DFT results

an O vacancy in amorphous In-Zn oxide (In:Zn = 5:1) (174-atom sample no. 7) was studied in r2SCAN + transition-state theory (remark: a learned potential made the glass; not checked against measurements; corrected for the glass's own relaxation), where its base-10 logarithm of the diffusivity prefactor D$_0$ in cm²/s in the +2 charge state, 100–400 °C equals -1.1. interstitial hydrogen in amorphous indium gallium zinc oxide (In:Ga:Zn = 3:1:1) (N = 168 atoms, sample 8) was studied in HISS + transition-state theory with r2SCAN prefactors (remark: a learned potential made the glass; the activation energy is too high, to judge by measurements), where its base-10 logarithm of the diffusivity prefactor D$_0$ in cm²/s in the +1 charge state, 100–400 °C equals -0.7. hydrogen interstitial defect in a-In-Zn-O, In/Zn = 1/5 (N = 150 atoms, sample 5) was studied in HISS + transition-state theory with r2SCAN prefactors (remark: a learned potential made the glass; the activation energy is too high, to judge by measurements), where its base-10 logarithm of the diffusivity prefactor D$_0$ in cm²/s in the +1 charge state, 100–400 °C equals -1.1. O vacancy in low-density a-InGaZnO$_4$ (density 5.24 g/cm³) (N = 168 atoms, sample 6) was studied in r2SCAN + transition-state theory (remark: a learned potential made the glass; not checked against measurements; corrected for the glass's own relaxation), where its base-10 logarithm of the diffusivity prefactor D$_0$ in cm²/s in the +2 charge state, 100–400 °C equals -0.8. Within r2SCAN + transition-state theory, hydrogen interstitial defect in a-In-Ga-O, In/Ga = 1/2 (N = 180 atoms, sample 4) (remark: a learned potential made the glass; the activation energy is too high, to judge by measurements) is found to have a base-10 logarithm of the diffusivity prefactor D$_0$ in cm²/s in the +1 charge state, 100–400 °C of -1.5. Within HISS + transition-state theory with r2SCAN prefactors, oxygen vacancy (V_O) in amorphous indium zinc oxide with In:Zn = 1:1 (N = 162 atoms, sample 2) (remark: a learned potential made the glass; not checked against measurements) is found to have a base-10 logarithm of the diffusivity prefactor D$_0$ in cm²/s in the +2 charge state, 100–400 °C of -2.2.